{"formula": "non-crystalline Ga2O3", "case": "Ga atom (bonded to 5 O at 1.83 to 2.25 Å), non-defective cell, melt-quench realization 5", "xc": "HSE06 on r2SCAN geometries", "remark": "such values missed their lab check; a learned potential made the glass", "nuclear quadrupole coupling constant C_Q of ⁷¹Ga [MHz]": -20.4}
{"formula": "amorphous In-Ga-Zn oxide (In:Ga:Zn = 2:1:1)", "case": "Ga atom (with a share of the trapped electrons; neighbours O at 1.88, 1.92 and 1.99 Å; nearest metal Zn at 2.55 Å; 1.58 Å from the defect) at an O vacancy with one H 3.1 Å away (charge -1; as H on metal; the missing O was bonded to 1 Ga and 2 Zn; the metals nearest to the vacant site are Zn at 1.6 Å, Ga at 1.6 Å, Zn at 2.2 Å, Zn at 2.6 Å and In at 3.3 Å)", "xc": "HSE06 on r2SCAN geometries", "remark": "such values missed their lab check; a learned potential made the glass; the structure isn't a minimum in HSE06; it may ionize in a larger cell; metals trap two of the electrons, and in HSE06 such forms are almost never as stable as charge +1", "nuclear quadrupole coupling constant C_Q of ⁷¹Ga [MHz]": -21.0, "asymmetry parameter of the nuclear quadrupole interaction": 0.77}
{"formula": "a-InGaO (In:Ga = 1:1)", "case": "Ga atom (bonded to 4 O; 2.94 Å from the defect) at an O vacancy holding one H (charge +1; as H on metal; the missing O was bonded to 3 Ga; nearest metals Ga at 1.7 Å, Ga at 2.0 Å, Ga at 2.3 Å, Ga at 3.3 Å and In at 3.5 Å)", "xc": "r²SCAN", "remark": "such values missed their lab check; a learned potential made the glass; the sign means little, as η is near 1", "nuclear quadrupole coupling constant C_Q of ⁷¹Ga [MHz]": -13.6, "asymmetry parameter of the nuclear quadrupole interaction": 0.98}
{"formula": "In-Ga-Zn oxide (amorphous, 2:3:1 metal atomic ratio)", "case": "Ga atom (bonded to 4 O at 1.83 to 1.86 Å) (the 3rd highest in coupling of 3 such), non-defective cell, melt-quench realization 7", "xc": "HSE06 on r2SCAN geometries", "remark": "such values missed their lab check; a learned potential made the glass", "nuclear quadrupole coupling constant C_Q of ⁷¹Ga [MHz]": -7.8}